With PET-OMat-S (machine-learned potential), we obtain for MoCrAsP₃ in Cm a bulk modulus K of 140 GPa.
With r2SCAN+rVV10, we obtain for the point defect Se_S in CoAsS (cobalt sulfarsenide) in Pmn2₁ (1 in 8) a D(E) averaged from about 0.4 eV below to about 0.4 eV above E_F of 0.092 states/eV per atom.
Calculations on AuSn₂Sb in R3̄m with GGA-PBEsol yield a D(E) averaged from about 0.2 eV below to about 0.2 eV above E_F of 0.435 states/eV per atom and a mean carrier speed at the Fermi energy of 9.722 10⁵ m/s.
Calculations on the point defect Ag_Cu in CuInSi₂O₆ in R3 (1 in 4) with MACE-MPA-0 (machine-learned potential) yield a ΔE_sub of 0.69 eV.
With HISS, we obtain for Ca2Ni4ZnP3 in P-4m2 a D(E) averaged from about 0.4 eV below to about 0.4 eV above E_F of 0.325 states/eV per atom.
With HSE, we obtain for the Rh₃Pt₇ (100) surface in C2/m (6.9 Å film) (remark: doubtful) a D(E) averaged from about 0.2 eV below to about 0.2 eV above E_F of 0.834 states/eV per atom.
Calculations on Mg₃Zn₈Sn in P3m1 with r²SCAN yield a D(E) averaged from about 0.4 eV below to about 0.4 eV above E_F of 0.269 states/eV per atom.
With r²SCAN, we obtain for La3YSb4 in Cmmm an E_f of -1.50 eV atom⁻¹.
Calculations on the neutral point defect Al_Y (site 2 of 2) in Y₂Sc₃AlN₆ in Pm (24-atom cell, from the pure elements) with PET-MAD-S 1.6 (machine-learned potential) yield a ΔE_f of 1.54 eV.
With LDA+U, we obtain for PbMnBr₄ in P2/m a calculated band gap of 2.73 eV.
Calculations on the neutral point defect V_Pb in La₅Pb₃Se in P6₃/mcm (36-atom cell) with r²SCAN yield a D(E) averaged from about 0.4 eV below to about 0.4 eV above E_F of 0.792 states/eV per atom.
With GGA-PBEsol, we obtain for the Fe₃Ni₅ (112̄0) surface in R3m (6.2 Å film) a WF of 4.42 eV.
With r²SCAN, we obtain for the point defect Ta_Ti in a sheet of TiS₂ (titanium disulfide) (6.25% Ta) a WF of 5.70 eV.
Calculations on HfZr₅Al₆ in Imm2 (close pair) with GGA-PBEsol yield a D(E) averaged from about 0.4 eV below to about 0.4 eV above E_F of 0.794 states/eV per atom and a pair binding energy (negative = bound) of 0.003 eV.
Calculations on the CoCuIn₃ (112̄0) surface in P3m1 (4.4 Å film) with vdW-DF3-opt1 yield a WF of 4.35 eV.
Calculations on the neutral point defect Mg_Ag (8-fold site) in Mg₂Sc₃Ag₃ in P1̄ (32-atom cell) with r²SCAN yield a D(E) averaged from about 0.4 eV below to about 0.4 eV above E_F of 0.756 states/eV per atom.
Calculations on the AuCuSn₂ (112̄0) surface in R3̄ (7.3 Å film) with GGA-PBEsol yield a WF of 4.29 eV.
Calculations on the In₃Al₂AsSb₄ (100) surface in C2 (19.8 Å film) with HSE yield a calculated band gap of 1.26 eV.
With GGA-PBEsol, we obtain for the neutral point defect V_Sn in Pt₅Sn in Cmmm (36-atom cell, Sn-rich) a ΔE_f of 2.43 eV.
With r²SCAN, we obtain for Ga8Al4As2BiSb9 in Pm (close pair) a pair binding energy (negative = bound) of -0.006 eV.
Calculations on Rh₂NiAl in Fm3̄m with GGA-PBEsol yield a net magnetic moment μ of 0.43 μ_B/atom.
With SevenNet-0 (machine-learned potential), we obtain for CaAg₂SiSe₄ in I222 an average volume per atom of 24.9 Å³ per atom.
With r²SCAN, we obtain for Al3GaSb4 in P-43m an E_f of -0.25 eV atom⁻¹.
Calculations on ZrTiSiGeTe₂ in Pmm2 with GGA-PBEsol yield an average volume per atom of 19.9 Å³ per atom.
With r2SCAN+SOC, we obtain for the neutral point defect Ga_Sc in Sc₃PtGa₅ in P6̄2m (27-atom cell) a D(E) averaged from about 0.4 eV below to about 0.4 eV above E_F of 0.261 states/eV per atom.
Calculations on a neutral Al vacancy (site 2 of 4) in YZr3Al8 in P3m1 (36-atom cell, from the pure elements) with PET-OMat-S (machine-learned potential) yield a ΔE_f of 2.02 eV.
With r²SCAN, we obtain for the point defect Ni_Pt (site 5 of 5) in CrRhPt₁₄ in P4/mmm (1 in 28) (remark: doubtful) a total spin magnetic moment of the cell of 9.89 Bohr magnetons.
Calculations on Au₂AgAl in P4/mmm with PET-OMat-S (machine-learned potential) yield an E_f of -0.26 eV atom⁻¹.
Calculations on Sr₃CoPtO₆ in R3̄c with r²SCAN yield a maximum atom-resolved spin moment of 2.605 Bohr magnetons.
With r²SCAN, we obtain for MgNbRuAl in F4̄3m a calculated largest spacing between adjacent energy levels near the Fermi level of 0.509 eV and a calculated energy separation between the highest filled and lowest empty states of 0.509 eV.
With HSE, we obtain for a (101̄1) slab of Mg₈Ag₆Sn (about 13 Å thick (on the ordered crystal's own axes), with Zn for the outermost Ag) a calculated band gap of 0.00 eV.
Calculations on MoCoNiSi3 in Pm with r²SCAN yield an average volume per atom of 13.5 Å³ per atom.